Computed values

When the reaction 4 TiCpCl3(g) + SiHCl3(g) + H2(g) → TiSi(s) + 3 TiCl4(g) + 10 C2H2(g) + 3 HCl(g) is calculated with RPBE//rev-vdW-DF2 (remark: this method missed its lab check, putting depositions too far uphill), the reaction energy (electronic) is 23.63 eV, the reaction Gibbs energy at 200 °C with all gaseous species at partial pressures of 1 bar is 14.79 eV, the reaction Gibbs energy at 300 °C with all gaseous species at partial pressures of 1 bar is 13.16 eV and the reaction Gibbs energy at 400 °C with all gaseous species at partial pressures of 1 bar is 11.52 eV.
When the reaction Sc(MeCp)3(g) + SiH2Cl2(g) → ScSi(s) + 3 cyclo[C(CH2)CHCHCHCH](g) + 3/2 H2(g) + 2 HCl(g) is calculated with RPBE//rev-vdW-DF2 (remark: this method missed its lab check, putting depositions too far uphill), the reaction energy (electronic) is 5.89 eV, the reaction Gibbs energy at 200 °C with all gaseous species at partial pressures of 1 bar is 2.37 eV, the reaction Gibbs energy at 300 °C with all gaseous species at partial pressures of 1 bar is 1.74 eV and the reaction Gibbs energy at 400 °C with all gaseous species at partial pressures of 1 bar is 1.12 eV.
When the reaction Rh(CH2CHCH2)(CO)2(g) + 7/2 H2(g) → Rh(s) + 2 CO(g) + 3 CH4(g) is calculated with r2SCAN+rVV10//rev-vdW-DF2 (remark: this method missed its lab check, putting depositions too far uphill), the reaction energy (electronic) is -2.47 eV, the reaction Gibbs energy at 200 °C with all gaseous species at partial pressures of 1 bar is -2.49 eV, the reaction Gibbs energy at 300 °C with all gaseous species at partial pressures of 1 bar is -2.58 eV and the reaction Gibbs energy at 400 °C with all gaseous species at partial pressures of 1 bar is -2.66 eV.
We ran rev-vdW-DF2 on the reaction NiCp2(g) + 43/2 O3(g) → Ni(s) + 10 CO2(g) + 7/2 H2(g) + 43/2 O2(g) + 3/2 H2O(g) (remark: this method missed its lab check, putting depositions too far uphill) and found that its reaction energy (electronic) is -73.44 eV, its reaction Gibbs energy at 200 °C with all gaseous species at partial pressures of 1 bar is -82.79 eV, its reaction Gibbs energy at 300 °C with all gaseous species at partial pressures of 1 bar is -84.71 eV and its reaction Gibbs energy at 400 °C with all gaseous species at partial pressures of 1 bar is -86.59 eV.
When the deposition of MoSi2(s) from Mo(PF3)6(g) and 2 SiH3N(CH3)2(g), releasing 6 PF3(g), 2 CH3NCH2(g) and 4 H2(g) is calculated with RPBE//rev-vdW-DF2 (remark: this method missed its lab check, putting depositions too far uphill), the reaction energy (electronic) is 2.82 eV, the reaction Gibbs energy at 200 °C with all gaseous species at partial pressures of 1 bar is -4.32 eV, the reaction Gibbs energy at 300 °C with all gaseous species at partial pressures of 1 bar is -5.62 eV and the reaction Gibbs energy at 400 °C with all gaseous species at partial pressures of 1 bar is -6.91 eV.
When the reaction ZrF4(g) + 4/3 Si3H8(g) → ZrSi2(s) + 2 SiF2(g) + 16/3 H2(g) is calculated with RPBE//rev-vdW-DF2 (remark: this method missed its lab check, putting depositions too far uphill), the reaction energy (electronic) is 2.53 eV, the reaction Gibbs energy at 200 °C with all gaseous species at partial pressures of 1 bar is -0.31 eV, the reaction Gibbs energy at 300 °C with all gaseous species at partial pressures of 1 bar is -0.84 eV and the reaction Gibbs energy at 400 °C with all gaseous species at partial pressures of 1 bar is -1.38 eV.
We ran r2SCAN+rVV10//rev-vdW-DF2 on the overall reaction Ti(N(CH3)2)4(g) + 2 SiH4(g) → TiSi2(s) + 4 HCN(g) + 6 H2(g) + 4 CH4(g) (remark: this method missed its lab check, putting depositions too far uphill) and found that its reaction energy (electronic) is 5.63 eV, its reaction Gibbs energy at 200 °C with all gaseous species at partial pressures of 1 bar is -2.42 eV, its reaction Gibbs energy at 300 °C with all gaseous species at partial pressures of 1 bar is -3.86 eV and its reaction Gibbs energy at 400 °C with all gaseous species at partial pressures of 1 bar is -5.31 eV.
When the reaction 3 MoO2Br2(g) + 4 N2H4(g) → Mo(s) + 2 MoOBr3(g) + 4 H2(g) + 4 N2(g) + 4 H2O(g) is calculated with r2SCAN+rVV10//rev-vdW-DF2 (remark: this method missed its lab check, putting depositions too far uphill), the reaction energy (electronic) is -0.38 eV, the reaction Gibbs energy at 200 °C with all gaseous species at partial pressures of 1 bar is -6.22 eV, the reaction Gibbs energy at 300 °C with all gaseous species at partial pressures of 1 bar is -7.19 eV and the reaction Gibbs energy at 400 °C with all gaseous species at partial pressures of 1 bar is -8.17 eV.
We ran optB88-vdW//rev-vdW-DF2 on the reaction Ru(PhEt)(chd)(g) + 7 N2H4(g) → Ru(s) + 14 HCN(g) + 16 H2(g) (PhEt: ethylbenzene, chd: 1,3-cyclohexadiene) (remark: this method missed its lab check, putting depositions too far uphill) and found that its reaction energy (electronic) is 15.37 eV, its reaction Gibbs energy at 200 °C with all gaseous species at partial pressures of 1 bar is -4.00 eV, its reaction Gibbs energy at 300 °C with all gaseous species at partial pressures of 1 bar is -7.11 eV and its reaction Gibbs energy at 400 °C with all gaseous species at partial pressures of 1 bar is -10.26 eV.
We ran r2SCAN+rVV10//rev-vdW-DF2 on the reaction Ni(CH2CHCH2)Cp(g) + 2 SiH4(g) → NiSi2(s) + CpH(g) + 3/2 C2H2(g) + 9/2 H2(g) (remark: this method missed its lab check, putting depositions too far uphill) and found that its reaction energy (electronic) is 1.79 eV, its reaction Gibbs energy at 200 °C with all gaseous species at partial pressures of 1 bar is -0.92 eV, its reaction Gibbs energy at 300 °C with all gaseous species at partial pressures of 1 bar is -1.42 eV and its reaction Gibbs energy at 400 °C with all gaseous species at partial pressures of 1 bar is -1.92 eV.
We ran rev-vdW-DF2 on the reaction 3 Al(CH3CH(CH2)CH3)3(g) + 2 NiCp(NO)(g) → Ni2Al3(s) + 2 CpH(g) + 9 CH3C(CH2)CH3(g) + 7/2 H2(g) + 2 NO(g) (remark: this method missed its lab check, putting depositions too far uphill) and found that its reaction energy (electronic) is 5.15 eV, its reaction Gibbs energy at 200 °C with all gaseous species at partial pressures of 1 bar is -4.29 eV, its reaction Gibbs energy at 300 °C with all gaseous species at partial pressures of 1 bar is -5.99 eV and its reaction Gibbs energy at 400 °C with all gaseous species at partial pressures of 1 bar is -7.70 eV.
We ran RPBE//rev-vdW-DF2 on the reaction Ti(CH3CH(CH3)O)4(g) + 3 Al(CH3)3(g) → Al3Ti(s) + 4 CH3CHCH2(g) + 5/3 CH3CCH(g) + 4 CO(g) + 73/6 H2(g) (remark: this method missed its lab check, putting depositions too far uphill) and found that its reaction energy (electronic) is 16.66 eV, its reaction Gibbs energy at 200 °C with all gaseous species at partial pressures of 1 bar is 3.23 eV, its reaction Gibbs energy at 300 °C with all gaseous species at partial pressures of 1 bar is 0.98 eV and its reaction Gibbs energy at 400 °C with all gaseous species at partial pressures of 1 bar is -1.27 eV.
When the reaction Ta(CH3)3Cl2(g) → 3/5 TaC(s) + 3/20 C(s) + 2/5 TaCl5(g) + 9/4 CH4(g) is calculated with optB88-vdW//rev-vdW-DF2 (remark: this method missed its lab check, putting depositions too far uphill), the reaction energy (electronic) is -2.39 eV, the reaction Gibbs energy at 200 °C with all gaseous species at partial pressures of 1 bar is -3.12 eV, the reaction Gibbs energy at 300 °C with all gaseous species at partial pressures of 1 bar is -3.26 eV and the reaction Gibbs energy at 400 °C with all gaseous species at partial pressures of 1 bar is -3.40 eV.
When the reaction 2 MoOCl4(g) + 4 NH3(g) → Mo2N(s) + 3/2 N2(g) + 8 HCl(g) + 2 H2O(g) is calculated with rev-vdW-DF2 (remark: this method missed its lab check, putting depositions too far uphill), the reaction energy (electronic) is 3.83 eV, the reaction Gibbs energy at 200 °C with all gaseous species at partial pressures of 1 bar is -0.50 eV, the reaction Gibbs energy at 300 °C with all gaseous species at partial pressures of 1 bar is -1.23 eV and the reaction Gibbs energy at 400 °C with all gaseous species at partial pressures of 1 bar is -1.96 eV.
When the reaction PtF6(g) + 3 (CH3)3CNH2(g) → Pt(cr) + 3 CH3C(CH2)NH2(g) + 3/2 C2H4(g) + 6 HF(g) is calculated with r2SCAN+rVV10//rev-vdW-DF2 (remark: this method missed its lab check, putting depositions too far uphill), the reaction energy (electronic) is -2.71 eV, the reaction Gibbs energy at 200 °C with all gaseous species at partial pressures of 1 bar is -7.85 eV, the reaction Gibbs energy at 300 °C with all gaseous species at partial pressures of 1 bar is -8.84 eV and the reaction Gibbs energy at 400 °C with all gaseous species at partial pressures of 1 bar is -9.82 eV.
When the reaction 4 W(s) + N2H4(g) → 2 W2N(s) + 2 H2(g) is calculated with r2SCAN+rVV10//rev-vdW-DF2 (remark: not checked against measurements), the reaction energy (electronic) is -1.61 eV, the reaction Gibbs energy at 200 °C with all gaseous species at partial pressures of 1 bar is -2.46 eV, the reaction Gibbs energy at 300 °C with all gaseous species at partial pressures of 1 bar is -2.54 eV and the reaction Gibbs energy at 400 °C with all gaseous species at partial pressures of 1 bar is -2.63 eV.
We ran rev-vdW-DF2 on the reaction Co(tmeda)Cl2(g) + 1/2 Si2H6(g) → Co(s) + CH3N(CH3)CHCHN(CH3)CH3(g) + SiCl2(g) + 5/2 H2(g) (tmeda: tetramethylethylenediamine) (remark: this method missed its lab check, putting depositions too far uphill) and found that its reaction energy (electronic) is 1.39 eV, its reaction Gibbs energy at 200 °C with all gaseous species at partial pressures of 1 bar is -0.94 eV, its reaction Gibbs energy at 300 °C with all gaseous species at partial pressures of 1 bar is -1.34 eV and its reaction Gibbs energy at 400 °C with all gaseous species at partial pressures of 1 bar is -1.74 eV.
When the reaction Hf(CH3O)(MeCp)2(CH3)(g) + SiH2Cl2(g) → HfSi(s) + 2 cyclo[C(CH2)CHCHCHCH](g) + HCHO(g) + H2(g) + CH4(g) + 2 HCl(g) is calculated with RPBE//rev-vdW-DF2 (remark: this method missed its lab check, putting depositions too far uphill), the reaction energy (electronic) is 5.42 eV, the reaction Gibbs energy at 200 °C with all gaseous species at partial pressures of 1 bar is 1.66 eV, the reaction Gibbs energy at 300 °C with all gaseous species at partial pressures of 1 bar is 0.98 eV and the reaction Gibbs energy at 400 °C with all gaseous species at partial pressures of 1 bar is 0.30 eV.
When the reaction Co(iPr-amd)2(g) + 2 SiH2Cl2(g) → CoSi2(s) + 2 CH3CH(CH3)NCCH2(g) + 2 CH3CN(g) + C2H4(g) + 3 H2(g) + 4 HCl(g) (iPr-amd: N,N'-diisopropylacetamidinate) is calculated with optB88-vdW//rev-vdW-DF2 (remark: this method missed its lab check, putting depositions too far uphill), the reaction energy (electronic) is 8.01 eV, the reaction Gibbs energy at 200 °C with all gaseous species at partial pressures of 1 bar is 0.49 eV, the reaction Gibbs energy at 300 °C with all gaseous species at partial pressures of 1 bar is -0.84 eV and the reaction Gibbs energy at 400 °C with all gaseous species at partial pressures of 1 bar is -2.17 eV.
When the reaction 5/2 [Al(N(CH3)2)3]2(g) + ZrCpCl3(g) → ZrAl3(s) + AlCp(g) + AlCl3(g) + 15 CH3NCH2(g) + 15/2 H2(g) is calculated with RPBE//rev-vdW-DF2 (remark: this method missed its lab check, putting depositions too far uphill), the reaction energy (electronic) is 20.83 eV, the reaction Gibbs energy at 200 °C with all gaseous species at partial pressures of 1 bar is 2.31 eV, the reaction Gibbs energy at 300 °C with all gaseous species at partial pressures of 1 bar is -0.94 eV and the reaction Gibbs energy at 400 °C with all gaseous species at partial pressures of 1 bar is -4.20 eV.
We ran RPBE//rev-vdW-DF2 on the reaction W(CH3)6(g) + NH3(g) → W(s) + HCN(g) + 5 CH4(g) (remark: this method missed its lab check, putting depositions too far uphill) and found that its reaction energy (electronic) is -4.61 eV, its reaction Gibbs energy at 200 °C with all gaseous species at partial pressures of 1 bar is -7.22 eV, its reaction Gibbs energy at 300 °C with all gaseous species at partial pressures of 1 bar is -7.73 eV and its reaction Gibbs energy at 400 °C with all gaseous species at partial pressures of 1 bar is -8.23 eV.
We ran rev-vdW-DF2 on the reaction 5 MoCl5(g) + 37/4 SiH2Cl2(g) → Mo5Si3(s) + 25/4 SiCl4(g) + 37/2 HCl(g) (remark: this method missed its lab check, putting depositions too far uphill) and found that its reaction energy (electronic) is -5.32 eV, its reaction Gibbs energy at 200 °C with all gaseous species at partial pressures of 1 bar is -10.76 eV, its reaction Gibbs energy at 300 °C with all gaseous species at partial pressures of 1 bar is -11.83 eV and its reaction Gibbs energy at 400 °C with all gaseous species at partial pressures of 1 bar is -12.89 eV.
When the reaction 48/5 Ti5Si3(s) + Ti(N(CH3)2)2Cl2(g) → 36/5 Ti5Si4(s) + TiCl2(s) + 6 TiH2(s) + 4 TiC(s) + 2 TiN(s) is calculated with r2SCAN+rVV10//rev-vdW-DF2 (remark: this method missed its lab check, putting depositions too far uphill), the reaction energy (electronic) is -15.17 eV, the reaction Gibbs energy at 200 °C with all gaseous species at partial pressures of 1 bar is -13.86 eV, the reaction Gibbs energy at 300 °C with all gaseous species at partial pressures of 1 bar is -13.39 eV and the reaction Gibbs energy at 400 °C with all gaseous species at partial pressures of 1 bar is -12.91 eV.
When 5 TiCl4(g) + 32 SiHCl3(g) → Ti5Si3(s) + 29 SiCl4(g) + 16 H2(g) is calculated with RPBE//rev-vdW-DF2 (remark: this method missed its lab check, putting depositions too far uphill), the reaction energy (electronic) is 6.05 eV, the reaction Gibbs energy at 200 °C with all gaseous species at partial pressures of 1 bar is 4.30 eV, the reaction Gibbs energy at 300 °C with all gaseous species at partial pressures of 1 bar is 4.05 eV and the reaction Gibbs energy at 400 °C with all gaseous species at partial pressures of 1 bar is 3.80 eV.
We ran r2SCAN+rVV10//rev-vdW-DF2 on the reaction Ni(EtCp)2(g) + SiH3CH3(g) → NiSi(s) + 2 cyclo[C(CHCH3)CHCHCHCH](g) + 1/2 C2H4(g) + 3 H2(g) (remark: this method missed its lab check, putting depositions too far uphill) and found that its reaction energy (electronic) is 1.96 eV, its reaction Gibbs energy at 200 °C with all gaseous species at partial pressures of 1 bar is -0.62 eV, its reaction Gibbs energy at 300 °C with all gaseous species at partial pressures of 1 bar is -1.06 eV and its reaction Gibbs energy at 400 °C with all gaseous species at partial pressures of 1 bar is -1.52 eV.